Calculated properties

We ran PET-MAD-S 1.6 (machine-learned potential) on TlSbF<sub>8</sub> [Amm2] (remark: without LO-TO splitting) and found that its top optical phonon is 724 cm⁻¹.
We ran DFT (PBEsol) on Ni<sub>8</sub>Mg [I4/mmm] (on the lattice of Ni8Al) and found that its elastic constant C13 is 176.2 GPa, its elastic constant C33 is 300.9 GPa, its elastic constant C44 is 143.8 GPa, its largest spin moment on one atom is 0.502 μB, its Poisson's ratio (Hill average) is 0.299 and its longitudinal speed of sound in a polycrystal is 6.389 km/s.
When In<sub>2</sub>GaSb<sub>3</sub> [C2/m] (C2/m order) is calculated with hybrid DFT (HSE06) (remark: doubtful: it includes the strain energy of another functional's geometry), the energy of formation is 0.03 eV per atom.
When PtPdGe<sub>2</sub>Si<sub>2</sub> [R-3m] is calculated with MACE-MPA-0 (machine-learned potential), the bulk modulus is 122 GPa.